Computed values

- clean Cu(111), ordered monolayer of the alkyne C8H6 (R-C≡CH → RCC* + ½ H2, R = phenyl), Γ = 5.21 molecules nm⁻², 2/cell: BEEF-vdW on rev-vdW-DF2 geometries (remark: not checked against measurements) reaction energy per molecule (from the uncoated surface and the gas, negative if favourable) -0.39 eV, work function of the uncoated surface 4.99 eV
- pristine α-Al2O3(0001), ordered monolayer of the phosphonic acid C4H11O3P (R-PO(OH)2 → RPO3H* + H*, R = butyl, H* on a surface anion), Γ = 2.56 molecules nm⁻², 1/cell: r²SCAN+rVV10 on rev-vdW-DF2 geometries (remark: not checked against measurements; protons moved, so the layer isn't quite the equation's product; includes a rearrangement of the surface) reaction energy per molecule (from the uncoated surface and the gas, negative if favourable) -4.88 eV
- clean W(110), ordered monolayer of the alcohol C18H38O (R-OH → RO* + ½ H2, R = octadecyl), Γ = 4.72 molecules nm⁻², 1/cell: r²SCAN+rVV10 on rev-vdW-DF2 geometries (remark: not checked against measurements) reaction energy per molecule (from the uncoated surface and the gas, negative if favourable) -3.07 eV, work function of the uncoated surface 5.02 eV
- clean Ru(0001), ordered monolayer of the phosphonic acid C4H11O3P (R-PO(OH)2 → RPO3* + H2, R = butyl), Γ = 4.54 molecules nm⁻², 2/cell: rev-vdW-DF2 (remark: not checked against measurements) reaction energy per molecule (from the uncoated surface and the gas, negative if favourable) -2.20 eV, reaction energy per area (from the uncoated surface and the gas, negative if favourable) -10.0 eV/nm², work function of the uncoated surface 5.34 eV